Calculated properties

[BLYP] Cl5Na2OW [I4mm] (remark: doubtful: it includes the strain energy of another functional's geometry): formation energy = -1.58 eV per atom
[LDA] Al3As2P [Pmm2] (remark: doubtful: it includes the strain energy of another functional's geometry): formation energy = -0.54 eV per atom
[PET-OMat-S (machine-learned potential)] Cr3Ta4 [P6/mmm]: formation energy = -0.05 eV per atom
[r²SCAN] ordered YSn0.25Ge0.75 [Cm]: formation energy = -0.94 eV per atom
[rSCAN] Li2RuZnC6N6 [Fm-3m] (remark: doubtful: it includes the strain energy of another functional's geometry): formation energy = 0.01 eV per atom
[SevenNet-0 (machine-learned potential)] AlFe2Mn4Pb [I4/mmm]: formation energy = 0.19 eV per atom
[PET-OMat-S (machine-learned potential)] RbNaIn2Si2 [P4mm]: formation energy = 0.06 eV per atom
[r²SCAN] ordered BeCdSe1.5Te0.5 [Pm]: formation energy = -0.59 eV per atom
[HSE06] ZrGeO4 [I41/a] (remark: doubtful: it includes the strain energy of another functional's geometry): formation energy = -2.72 eV per atom
[PBEsol] LiPbPtY [F-43m]: formation energy = -0.77 eV per atom
[r²SCAN] TeTi3 [Pm-3n]: formation energy = -0.38 eV per atom
[r2SCAN+SOC] C2Hf2In2Ti3V [Fmmm]: formation energy = -0.56 eV per atom
[PET-OMat-S (machine-learned potential)] Ga2Ir3Zr2 [R-3m]: formation energy = -0.69 eV per atom
[WC] BaLaO6SrTa [Cm] (remark: doubtful: it includes the strain energy of another functional's geometry): formation energy = -3.14 eV per atom
[HSE06] Al9Pt2Sr [P6/mmm] (remark: doubtful: it includes the strain energy of another functional's geometry): formation energy = -0.57 eV per atom
[LDA] V4AuC2S [P-6m2]: formation energy = -0.67 eV per atom
[SevenNet-l3i5 (machine-learned potential)] Br6CdGe [R-3]: formation energy = -0.62 eV per atom
[SevenNet-0 (machine-learned potential)] magnesium fluorosilicate [R-3]: formation energy = -3.30 eV per atom
[PBEsol] InSr4Zn [P4/mmm]: formation energy = -0.22 eV per atom
[PET-OMat-S+D3(BJ) (machine-learned potential)] CdGa4P4Se [R3m]: formation energy = -0.39 eV per atom
[AM05] Co4MgSe3Te2 [P1] (remark: doubtful: it includes the strain energy of another functional's geometry): formation energy = -0.19 eV per atom
[PBEsol] Al2TaV [P4/mmm]: formation energy = -0.19 eV per atom
[PBEsol] Ge2MoRu3 [P4/mmm]: formation energy = -0.19 eV per atom
[PBEsol+D3(BJ)] MgCdZn2O4 [I-4m2] (remark: doubtful: it includes the strain energy of another functional's geometry): formation energy = -1.62 eV per atom